{"formula": "BaSeO4", "sg": "I41/amd", "xc": "r2SCAN+rVV10", "formation energy from the elements [eV atom⁻¹]": -1.86, "lab value": "BaSeO4 (Pnma): formation enthalpy = -280 kcal/mol (298 K)"}
{"formula": "C15 LaRh2", "sg": "Fd-3m", "xc": "vdW-DF3-opt1", "formation energy from the elements [eV atom⁻¹]": -0.70}
{"formula": "In5AlN6", "sg": "P3m1", "xc": "LDA", "remark": "doubtful: it includes the strain energy of another functional's geometry", "formation energy from the elements [eV atom⁻¹]": -0.40}
{"formula": "ZnAlGaSe4", "sg": "I-4", "xc": "PBEsol", "formation energy from the elements [eV atom⁻¹]": -0.70}
{"formula": "InAlCl6", "sg": "C2", "xc": "BEEF-vdW", "formation energy from the elements [eV atom⁻¹]": -1.43}
{"formula": "InCuTeS", "sg": "Cc", "xc": "r2SCAN", "remark": "doubtful: it includes the strain energy of another functional's geometry", "formation energy from the elements [eV atom⁻¹]": -0.48}
{"formula": "Pd3Pt5B4", "sg": "Cm", "xc": "WC", "remark": "doubtful: it includes the strain energy of another functional's geometry", "formation energy from the elements [eV atom⁻¹]": -0.27}
{"formula": "Al3GaN4", "sg": "Pmn21", "xc": "PBEsol", "formation energy from the elements [eV atom⁻¹]": -1.25}
{"formula": "BiNbLu2O8", "sg": "C2", "xc": "SevenNet-0 (machine-learned potential)", "formation energy from the elements [eV atom⁻¹]": -2.59}
{"formula": "YLaAg", "sg": "Cmcm", "xc": "HSE06", "remark": "doubtful: it includes the strain energy of another functional's geometry", "formation energy from the elements [eV atom⁻¹]": -0.18}
{"formula": "VScB4", "sg": "P6/mmm", "xc": "r2SCAN+SOC", "formation energy from the elements [eV atom⁻¹]": -0.89}
{"formula": "AgSrGe3", "sg": "I4mm", "xc": "r2SCAN+rVV10", "formation energy from the elements [eV atom⁻¹]": -0.30}
{"formula": "Sn2AgMgSr", "sg": "I-4m2", "xc": "PBEsol+D3(BJ)", "formation energy from the elements [eV atom⁻¹]": -0.50}
{"formula": "Cu2ZnGeTe2S2", "sg": "Fmm2", "xc": "r2SCAN", "formation energy from the elements [eV atom⁻¹]": -0.34}
{"formula": "Ba2RbO6At", "sg": "R-3", "xc": "r2SCAN", "formation energy from the elements [eV atom⁻¹]": -1.79}
{"formula": "Ba5Se4Te", "sg": "I4/m", "xc": "r2SCAN", "formation energy from the elements [eV atom⁻¹]": -2.32}
{"formula": "PtVTa2", "sg": "P4/mmm", "xc": "HSE06", "formation energy from the elements [eV atom⁻¹]": -0.43}
{"formula": "CuPt5", "sg": "P4/mmm", "xc": "PBEsol", "formation energy from the elements [eV atom⁻¹]": -0.04}
{"formula": "ScCsTe2", "sg": "R-3m", "xc": "r2SCAN", "formation energy from the elements [eV atom⁻¹]": -1.48}
{"formula": "ZnCuSr2", "sg": "Amm2", "xc": "r2SCAN", "formation energy from the elements [eV atom⁻¹]": -0.12}
{"formula": "Au7Fe", "sg": "Fm-3m", "xc": "HSE06", "remark": "not the ground state", "formation energy from the elements [eV atom⁻¹]": 0.08}
{"formula": "BaMgPt2Zn", "sg": "I-4m2", "xc": "r2SCAN", "formation energy from the elements [eV atom⁻¹]": -0.77}
{"formula": "BaCuZn3", "sg": "I4mm", "xc": "vdW-DF", "remark": "doubtful: it includes the strain energy of another functional's geometry", "formation energy from the elements [eV atom⁻¹]": -0.20}
{"formula": "Mo2SiP", "sg": "P4mm", "xc": "rVV10", "formation energy from the elements [eV atom⁻¹]": -0.31}
{"formula": "Al2TaNbO8", "sg": "Immm", "xc": "PBEsol", "formation energy from the elements [eV atom⁻¹]": -2.89}
{"formula": "Mg3PtAl3Si2", "sg": "P-62m", "xc": "HSE06", "remark": "doubtful: it includes the strain energy of another functional's geometry", "formation energy from the elements [eV atom⁻¹]": -0.46}
{"formula": "Ga2TeS", "sg": "P63mc", "xc": "PBEsol+D3(BJ)", "formation energy from the elements [eV atom⁻¹]": -0.44}
{"formula": "AgCu", "sg": "P-3m1", "xc": "r2SCAN+SOC", "formation energy from the elements [eV atom⁻¹]": 0.12}
{"formula": "ZnCaSrAs2", "sg": "Cmc21", "xc": "rev-vdW-DF2", "remark": "doubtful: it includes the strain energy of another functional's geometry", "formation energy from the elements [eV atom⁻¹]": -1.03}
{"formula": "ZnZr6Sn", "sg": "P-6m2", "xc": "LDA", "remark": "doubtful: it includes the strain energy of another functional's geometry", "formation energy from the elements [eV atom⁻¹]": -0.28}
{"formula": "Ru5Ta", "sg": "P-62m", "xc": "PBEsol", "formation energy from the elements [eV atom⁻¹]": -0.09}
{"formula": "VAg3Se4", "sg": "P-43m", "xc": "SCAN", "remark": "doubtful: it includes the strain energy of another functional's geometry", "formation energy from the elements [eV atom⁻¹]": -0.35}